monoclinic HfO₂ (#14), complex formed by hafnium-site lanthanum and hafnium-site niobium, q = 0
functional: r²SCAN
remark: such values missed their lab check
initial-state ΔE_B(O 1s) w.r.t. perfect crystal (one atom at r = 3.0 Å from defect center, higher-valued of 2 site types at this r): 0.23 eV
O 1s E_B(defective) − E_B(pristine) in the initial-state picture for an atom 3.4 Å from the defect centre: -0.30 eV
O 1s E_B(defective) − E_B(pristine) in the initial-state picture for an atom 3.8 Å from the defect centre: 0.24 eV
O 1s E_B(defective) − E_B(pristine) in the initial-state picture for an atom 3.9 Å from the defect centre: -0.21 eV
O 1s E_B(defective) − E_B(pristine) in the initial-state picture for an atom 4.0 Å from the defect centre: 0.38 eV
O 1s E_B(defective) − E_B(pristine) in the initial-state picture for an atom 4.2 Å from the defect centre: -0.27 eV

HfZrO₄ (#7), complex formed by hafnium-site scandium and hafnium-site tantalum, polar orthorhombic, layer-by-layer Hf/Zr ordering on (001), defect charge 0
functional: r²SCAN
remark: such values missed their lab check
oxygen 1s initial-state chemical shift in binding energy, referenced to the perfect host and averaged over the 2 atoms in the highest-valued of 3 distinct sets located 2.9 Å from the centre of the defect: 0.28 eV
O 1s E_B(defective) − E_B(pristine) in the initial-state picture for an atom 3.2 Å from the defect centre: 0.13 eV
O 1s E_B(defective) − E_B(pristine) in the initial-state picture for an atom 3.4 Å from the defect centre: -0.16 eV
O 1s E_B(defective) − E_B(pristine) in the initial-state picture for an atom 3.5 Å from the defect centre: 0.00 eV
O 1s E_B(defective) − E_B(pristine) in the initial-state picture for an atom 3.6 Å from the defect centre: 0.52 eV
O 1s E_B(defective) − E_B(pristine) in the initial-state picture for an atom 3.8 Å from the defect centre: -0.18 eV

monoclinic ZrO2 (P21/c), Al on Zr's site next to Sr on Zr's site, charge -3
functional: r²SCAN
remark: such values missed their lab check
initial-state O 1s core-level binding-energy shift relative to the perfect crystal (single atom 3.3 Å from the defect center, lower value of the 2 inequivalent sites at that distance): -1.03 eV
initial-state ΔE_B(O 1s) w.r.t. perfect crystal (one atom at r = 3.3 Å from defect center, higher-valued of 2 site types at this r): -0.95 eV
O 1s E_B(defective) − E_B(pristine) in the initial-state picture for an atom 3.4 Å from the defect centre: -0.70 eV
O 1s E_B(defective) − E_B(pristine) in the initial-state picture for an atom 3.5 Å from the defect centre: -1.32 eV
O 1s E_B(defective) − E_B(pristine) in the initial-state picture for an atom 3.8 Å from the defect centre: -0.45 eV
O 1s E_B(defective) − E_B(pristine) in the initial-state picture for an atom 4.0 Å from the defect centre: -0.82 eV

corundum (Al₂O₃), complex formed by aluminum-site gallium and oxygen-site nitrogen, q = +3
functional: r²SCAN
remark: such values missed their lab check
O 1s E_B(defective) − E_B(pristine) in the initial-state picture for an atom 2.1 Å from the defect centre: 1.58 eV
O 1s E_B(defective) − E_B(pristine) in the initial-state picture for an atom 2.2 Å from the defect centre: 4.16 eV
initial-state O 1s core-level shift (CLS) in binding energy vs. pristine bulk, mean over 2 atoms 2.3 Å from the defect centre: 1.55 eV
O 1s E_B(defective) − E_B(pristine) in the initial-state picture for an atom 2.5 Å from the defect centre: 1.48 eV
initial-state O 1s core-level binding-energy shift relative to the perfect crystal (single atom 2.8 Å from the defect center, lower value of the 2 inequivalent sites at that distance): 1.03 eV
initial-state ΔE_B(O 1s) w.r.t. perfect crystal (one atom at r = 2.8 Å from defect center, higher-valued of 2 site types at this r): 4.18 eV

hexagonal La2O3 (P-3m1), Al on La's site next to Ge on La's site, charge -3
functional: r²SCAN
remark: such values missed their lab check
initial-state ΔE_B(O 1s) w.r.t. perfect crystal (one atom at r = 3.6 Å from defect center, higher-valued of 2 site types at this r): -0.42 eV
initial-state O 1s core-level binding-energy shift relative to the perfect crystal (single atom 3.7 Å from the defect center, lower value of the 2 inequivalent sites at that distance): -0.58 eV
initial-state ΔE_B(O 1s) w.r.t. perfect crystal (one atom at r = 3.7 Å from defect center, higher-valued of 2 site types at this r): -0.10 eV
O 1s E_B(defective) − E_B(pristine) in the initial-state picture for an atom 4.1 Å from the defect centre: 0.25 eV
initial-state O 1s core-level shift (CLS) in binding energy vs. pristine bulk, mean over 2 atoms 5.0 Å from the defect centre: -0.53 eV

wurtzite BeO, complex formed by beryllium-site boron and beryllium-site lithium, q = 0
functional: r²SCAN
remark: such values missed their lab check
O 1s E_B(defective) − E_B(pristine) in the initial-state picture for an atom 1.0 Å from the defect centre: 0.34 eV
initial-state O 1s core-level shift (CLS) in binding energy vs. pristine bulk, mean over 2 atoms 2.0 Å from the defect centre: 1.02 eV
initial-state O 1s core-level binding-energy shift relative to the perfect crystal (single atom 2.3 Å from the defect center, lower value of the 2 inequivalent sites at that distance): -1.02 eV
initial-state ΔE_B(O 1s) w.r.t. perfect crystal (one atom at r = 2.3 Å from defect center, higher-valued of 2 site types at this r): -0.93 eV
O 1s E_B(defective) − E_B(pristine) in the initial-state picture for an atom 2.8 Å from the defect centre: 1.04 eV
initial-state O 1s core-level binding-energy shift relative to the perfect crystal (single atom 3.0 Å from the defect center, lower value of the 2 inequivalent sites at that distance): -1.09 eV

ZrSiO4 (I41/amd), N on O's site next to P on Si's site, charge 0
functional: r²SCAN
remark: such values missed their lab check
O 1s E_B(defective) − E_B(pristine) in the initial-state picture for an atom 1.9 Å from the defect centre: 0.53 eV
initial-state O 1s core-level shift (CLS) in binding energy vs. pristine bulk, mean over 2 atoms 2.1 Å from the defect centre: 0.62 eV
initial-state O 1s core-level shift (CLS) in binding energy vs. pristine bulk, mean over 2 atoms 3.0 Å from the defect centre: -0.07 eV
initial-state O 1s core-level shift (CLS) in binding energy vs. pristine bulk, mean over 2 atoms 3.1 Å from the defect centre: -0.09 eV
O 1s E_B(defective) − E_B(pristine) in the initial-state picture for an atom 3.3 Å from the defect centre: -0.06 eV
O 1s E_B(defective) − E_B(pristine) in the initial-state picture for an atom 3.4 Å from the defect centre: 0.03 eV

HfSiO₄ (#141), complex formed by oxygen-site nitrogen and hydrogen in an interstitial position, q = +2
functional: r²SCAN
remark: such values missed their lab check
O 1s E_B(defective) − E_B(pristine) in the initial-state picture for an atom 4.0 Å from the defect centre: 0.90 eV
O 1s E_B(defective) − E_B(pristine) in the initial-state picture for an atom 4.1 Å from the defect centre: 0.83 eV